DFT results

compound & case & method & remark & ¹⁷O quadrupolar coupling constant C_Q [MHz] \\
\hline
amorphous InGaZnO4 of low density (5.53 g/cm³) & O atom (bonded to 1 In, 2 Ga and 1 Zn; 3.84 Å from the defect) at interstitial H (charge +1; as a hydroxyl; nearest metals In at 2.7 Å, In at 2.7 Å, Ga at 2.9 Å, In at 3.6 Å and Ga at 4.0 Å) & HSE06 on r2SCAN geometries & such values missed their lab check; a learned potential made the glass & -3.07 \\